compound; symmetry; case; functional; result
WGeSi; I4mm, no. 107; Ta incorporated on the W sublattice (TaW), 20% Ta; revTPSS; density of states N(E) averaged over approximately E_F ± 0.4 eV 0.243 states/eV per atom
Au2ZnCd; P2/m; -; AM05; "density of states N(E) averaged over approximately E_F ± 0.4 eV 0.287 states/eV per atom; alloy formation enthalpy from the R-3m parent compounds AuCd and AuZn 26.53 meV atom⁻¹"